1. gaseous Sb(OMe)⁺, doublet, cation of: methoxoantimony: ωB97X-D3(BJ) zero-point vibrational energy 1.131 eV, harmonic frequency of the softest vibrational mode 114 cm^-1, highest harmonic frequency 3197 cm^-1
2. gaseous In(C5Me5)Me2⁺, doublet, cation of: dimethyl(pentamethylcyclopentadienyl)indium: ωB97X-D3(BJ) zero-point vibrational energy 7.999 eV